Simulation summary

Sn3ZrS3Se5 (space group Cm)
functional: r²SCAN
remark: doubtful: it includes the strain energy of another functional's geometry
formation energy: -0.71 eV per atom

Y₅BSe₄ (space group I4/m, No. 87)
functional: HSE
density of states within about 0.2 eV of the Fermi level: 0.278 states/eV per atom

NbPt₃S₃Se₅ (space group P3m1, No. 156)
functional: r2SCAN+D3(BJ)
bulk modulus: 45 GPa

beryllium mercury cadmium sulfide BeHgCdS₃ (space group Imm2, No. 44)
functional: MGGAC
electron effective mass: 0.22 electron masses

Kr (space group Fm-3m, No. 225), at 8 GPa
functional: rSCAN
remark: doubtful
hole mass (harmonic mean over directions): 0.983 m_e

BeZn3Se4 (space group P-43m)
functional: DFT-LDA
electron effective mass: 0.12 electron masses

gold lead antimonide Au₂PbSb (space group P4/mmm, No. 123)
functional: SevenNet-l3i5 (machine-learned potential)
volume: 25.5 Å³ per atom

intermetallic TaPt₆Ga (space group P4/mmm, No. 123)
functional: HSE
elastic constant C33: 350.0 GPa
elastic constant C44: 117.1 GPa
Poisson's ratio (Hill average): 0.324
longitudinal speed of sound in a polycrystal: 4.492 km/s
transverse speed of sound in a polycrystal: 2.290 km/s
elastic Debye temperature: 308.2 K

intermetallic Cu₃Pb (space group Pmmn, No. 59)
functional: EAM (force field)
volume: 15.6 Å³ per atom

Nb2GeSe2 (space group R-3m), -2.4% uniaxial strain along [1-100]
functional: rev-vdW-DF2
volume: 20.4 Å³ per atom

hafnium gallium fluoride HfGa₂F₈ (space group C2/m, No. 12)
functional: PET-MAD-S 1.6 (machine-learned potential)
formation energy: -3.20 eV per atom

ordered Mg₀.₂₅Cd₀.₇₅Se₀.₂₅Te₀.₇₅ (space group Amm2, No. 38)
functional: LAK
calculated band gap: 1.40 eV

CuCl (space group F-43m), on the lattice of CuBr
functional: GGA-PBEsol
shear modulus (Hill average): 14.76 GPa
Young's modulus (Hill average): 36.67 GPa
elastic constant C11: 35.95 GPa
elastic constant C12: 17.55 GPa
elastic constant C44: 20.27 GPa
lab value: unstrained CuCl (F-43m): shear modulus = 8.9 GPa, Young's modulus = 24.8 GPa; unstrained CuCl (cubic, F-43m): C44 = 14.5 GPa; unstrained CuCl (sphalerite, F-43m): C11 = 47 GPa (300 K), C12 = 36.2 GPa (300 K)

lanthanum gold germanide LaAu₄Ge₃ (space group P4/mmm, No. 123)
functional: BLYP
remark: doubtful: it includes the strain energy of another functional's geometry
formation energy: -0.21 eV per atom

scandium sulfide Sc₂S₃ (space group Fddd, No. 70), at 1 GPa
functional: HSE
volume: 21.0 Å³ per atom

PbGeTeO6 (space group P312)
functional: GGA-PBEsol
formation energy: -1.43 eV per atom

uranium nickel silicide UNi₅Si₃ (space group P4/mmm, No. 123)
functional: GGA-PBEsol
volume: 12.7 Å³ per atom

intermetallic V₅WRu₄ (space group P4/mmm, No. 123)
functional: r²SCAN
elastic constant C33: 412.9 GPa
elastic constant C44: 107.3 GPa
Poisson's ratio (Hill average): 0.324
longitudinal speed of sound in a polycrystal: 6.316 km/s
transverse speed of sound in a polycrystal: 3.225 km/s
elastic Debye temperature: 451.3 K

ordered Mg₀.₅Zn₀.₅Se (space group P1, No. 1)
functional: PET-MAD-S 1.6 (machine-learned potential)
energy relative to the Pmc21 order: 2.648 meV/atom

Pu (space group Fddd, No. 70), +1.2% biaxial strain in the (010) plane
functional: r²SCAN
remark: doubtful
lattice constant a: 3.658 Å
lattice constant c: 6.945 Å

Sc2PdCu (space group P4/mmm)
functional: GGA-PBEsol
volume: 17.0 Å³ per atom

face-centered cubic Ar, -0.8% biaxial strain in the (111) plane
functional: DFT-LDA
electron effective mass: 0.50 electron masses
lab value: unstrained Ar (solid, Fm-3m): electron mass = 0.45 m_e (from Wannier series of CH3I impurity, impurity exciton spectra)

epsilon-Ni₃N, -3% uniaxial strain along [11-20]
functional: GGA-PBEsol
density of states within about 0.2 eV of the Fermi level: 0.588 states/eV per atom
energy relative to the unstrained cell: 5.576 meV/atom
uniaxial stress, positive in tension: -6.137 GPa

Ba₂SrZr₂TiO₉ (space group P-3m1, No. 164), on the lattice of Ba2SrZr2PbO9
functional: GGA-PBEsol
remark: doubtful
hole mass (harmonic mean over directions): 1.271 m_e